rev-vdW-DF2 predicts that PbZnSe2 (P-6m2) (remark: doubtful) has a crystallographic density Dx of 5.788 g/cc and a c-axis lattice parameter of 17.48 Å.